Calculated properties

When polar orthorhombic (Pca21) Hf0.5Zr0.5O2 with Cd on 3.12% of the cation sites and compensating vacancies on 1.56% of the O sites (stress-free, one quasi-random Zr16Hf15CdO63 cell, uniform polarization reversal with oxygen crossing the cation planes, through Pbcm) is calculated with GGA-PBEsol (remark: the same calculation in r2SCAN+rVV10 missed its lab check; real films switch at far lower fields), the theoretical intrinsic coercivity from the steepest slope of the polarization-reversal path, forward is 16.7 MV/cm and the intrinsic switching field from the maximum slope of the energy path, backward is 16.7 MV/cm.
When polar orthorhombic (Pca21) Hf0.5Zr0.5O2 with Ti on 6.25% of the cation sites ((001) film, -3% biaxial strain, Hf15Zr15Ti2O64 SQS cell, homogeneous polarization switching via the tetragonal phase) is calculated with r²SCAN+rVV10 (remark: this method missed its lab check; real films switch at far lower fields), the theoretical intrinsic coercivity from the steepest slope of the polarization-reversal path, forward is 17.0 MV/cm and the intrinsic switching field from the maximum slope of the energy path, backward is 17.0 MV/cm.
We ran r²SCAN+rVV10 on Sn-doped, O-deficient polar orthorhombic Pca2_1 Hf0.5Zr0.5O2 with Sn on 6.25% of cation sites and uncompensated vacancies on 3.12% of O sites (zero stress, single Hf15Zr15Sn2O62 SQS, homogeneous polarization switching via the tetragonal phase) (remark: this method missed its lab check; the tetragonal structure is distorted; real films switch at far lower fields) and found that its theoretical intrinsic coercivity from the steepest slope of the polarization-reversal path, forward is 11.1 MV/cm and its intrinsic switching field from the maximum slope of the energy path, backward is 4.7 MV/cm.
When ZrO2 (polar orthorhombic Pca2₁) doped with Y on 6.25% of the cation sublattice and charge-balanced by vacancies on 1.56% of O sites (uniform switching with polar-spacer interchange, (111) film, ε_biax = -2%, one quasirandom Zr30Y2O63 cell) is calculated with LDA (remark: the same calculation in r2SCAN+rVV10 missed its lab check; real films switch at far lower fields), the theoretical intrinsic coercivity from the steepest slope of the polarization-reversal path, forward is 10.8 MV/cm and the intrinsic switching field from the maximum slope of the energy path, backward is 8.2 MV/cm.
When wurtzite Al0.75Sc0.25N doped with Hf (6.25% of cation sites), charge-compensated by cation vacancies (2.08% of cation sites) (fully relaxed, one Al32Sc12Hf3N48 SQS, uniform switching through the layered hexagonal (P6_3/mmc) structure) is calculated with LDA (remark: the same calculation in r2SCAN+rVV10 missed its lab check; real films switch at far lower fields), the theoretical intrinsic coercivity from the steepest slope of the polarization-reversal path, forward is 8.7 MV/cm and the intrinsic switching field from the maximum slope of the energy path, backward is 8.0 MV/cm.
We ran LDA on ZrO2:(Gd,F) in the polar Pca2₁ phase, 6.25% cation-site Gd and 3.12% anion-site F (no applied stress, one quasirandom Zr30Gd2O62F2 supercell, single-domain homogeneous reversal, Pbcm-mediated, O crossing from one side of the cation planes to the other) (remark: the same calculation in r2SCAN+rVV10 missed its lab check; real films switch at far lower fields) and found that its theoretical intrinsic coercivity from the steepest slope of the polarization-reversal path, forward is 15.2 MV/cm and its intrinsic switching field from the maximum slope of the energy path, backward is 14.7 MV/cm.
We ran r²SCAN on wurtzite ZnO with Be on 16.7% of the cation sites (stress-free, one quasi-random Zn40Be8O48 cell, uniform polarization reversal through the layered hexagonal structure) (remark: the same calculation in r2SCAN+rVV10 missed its lab check; real films switch at far lower fields) and found that its theoretical intrinsic coercivity from the steepest slope of the polarization-reversal path, forward is 23.4 MV/cm and its intrinsic switching field from the maximum slope of the energy path, backward is 23.6 MV/cm.
We ran r²SCAN on Al,Nb-codoped polar orthorhombic HfO2 (Pca2₁) with 6.25% Al and 6.25% Nb on the cation sites (zero stress, single Hf28Al2Nb2O64 SQS, homogeneous polarization switching via the tetragonal phase) (remark: the same calculation in r2SCAN+rVV10 missed its lab check; the tetragonal structure is distorted; real films switch at far lower fields) and found that its theoretical intrinsic coercivity from the steepest slope of the polarization-reversal path, forward is 9.9 MV/cm and its intrinsic switching field from the maximum slope of the energy path, backward is 10.5 MV/cm.
We ran r²SCAN on wurtzite ZnO with Sr on 25% of the cation sites (stress-free, one quasi-random Zn36Sr12O48 cell, uniform polarization reversal through the layered hexagonal structure) (remark: the same calculation in r2SCAN+rVV10 missed its lab check; real films switch at far lower fields) and found that its theoretical intrinsic coercivity from the steepest slope of the polarization-reversal path, forward is 20.4 MV/cm and its intrinsic switching field from the maximum slope of the energy path, backward is 19.6 MV/cm.
When HfO2 (polar orthorhombic Pca2₁) doped with Cd on 9.38% of the cation sublattice and charge-balanced by vacancies on 4.69% of O sites (no applied stress, one quasirandom Hf29Cd3O61 supercell, single-domain homogeneous reversal, Pbcm-mediated, O crossing from one side of the cation planes to the other) is calculated with LDA (remark: the same calculation in r2SCAN+rVV10 missed its lab check; includes an atom's hop to another site; real films switch at far lower fields), the theoretical intrinsic coercivity from the steepest slope of the polarization-reversal path, forward is 18.4 MV/cm and the intrinsic switching field from the maximum slope of the energy path, backward is 22.7 MV/cm.
We ran r²SCAN on wurtzite-structure AlN containing 12.5 at.% magnesium and 4.17 at.% molybdenum relative to total cations (fully relaxed, one Al40Mg6Mo2N48 SQS, uniform switching through the layered hexagonal (P6_3/mmc) structure) (remark: the same calculation in r2SCAN+rVV10 missed its lab check; real films switch at far lower fields) and found that its theoretical intrinsic coercivity from the steepest slope of the polarization-reversal path, forward is 21.2 MV/cm and its intrinsic switching field from the maximum slope of the energy path, backward is 22.0 MV/cm.
When Hf0.5Zr0.5O2 (polar orthorhombic Pca2₁) doped with La on 6.25% of the cation sublattice and charge-balanced by vacancies on 1.56% of O sites (biaxially strained (-2%) (001) film, single Hf15Zr15La2O63 SQS, coherent polarization reversal, O-crossing path through Pbcm (cation planes traversed)) is calculated with r²SCAN (remark: the same calculation in r2SCAN+rVV10 missed its lab check; real films switch at far lower fields), the theoretical intrinsic coercivity from the steepest slope of the polarization-reversal path, forward is 17.6 MV/cm and the intrinsic switching field from the maximum slope of the energy path, backward is 16.3 MV/cm.
When HfO2 (polar orthorhombic Pca2₁) doped with Bi on 6.25% of the cation sublattice and charge-balanced by vacancies on 1.56% of O sites (no applied stress, one quasirandom Hf30Bi2O63 supercell, single-domain homogeneous reversal, Pbcm-mediated, O crossing from one side of the cation planes to the other) is calculated with r²SCAN+rVV10 (remark: this method missed its lab check; real films switch at far lower fields), the theoretical intrinsic coercivity from the steepest slope of the polarization-reversal path, forward is 18.7 MV/cm and the intrinsic switching field from the maximum slope of the energy path, backward is 16.5 MV/cm.
We ran r²SCAN+rVV10 on HfO2 (polar orthorhombic Pca2₁) doped with Cd on 6.25% of the cation sublattice and charge-balanced by vacancies on 3.12% of O sites (no applied stress, one quasirandom Hf30Cd2O62 supercell, single-domain homogeneous reversal, Pbcm-mediated, O crossing from one side of the cation planes to the other) (remark: this method missed its lab check; real films switch at far lower fields) and found that its theoretical intrinsic coercivity from the steepest slope of the polarization-reversal path, forward is 18.7 MV/cm and its intrinsic switching field from the maximum slope of the energy path, backward is 18.7 MV/cm.
We ran r²SCAN+rVV10 on polar orthorhombic (Pca21) Hf0.5Zr0.5O2 with Ti on 9.38% of the cation sites (no applied stress, one quasirandom Zr15Hf14Ti3O64 supercell, single-domain homogeneous reversal, Pbcm-mediated, O crossing from one side of the cation planes to the other) (remark: this method missed its lab check; real films switch at far lower fields) and found that its theoretical intrinsic coercivity from the steepest slope of the polarization-reversal path, forward is 13.8 MV/cm and its intrinsic switching field from the maximum slope of the energy path, backward is 13.8 MV/cm.
We ran LDA on polar orthorhombic (Pca21) ZrO2 with Ce on 18.8% of the cation sites (unstressed, a single quasi-random Zr26Ce6O64 supercell, uniform P reversal in which polar and spacer layers trade places) (remark: the same calculation in r2SCAN+rVV10 missed its lab check; real films switch at far lower fields) and found that its theoretical intrinsic coercivity from the steepest slope of the polarization-reversal path, forward is 8.0 MV/cm and its intrinsic switching field from the maximum slope of the energy path, backward is 7.3 MV/cm.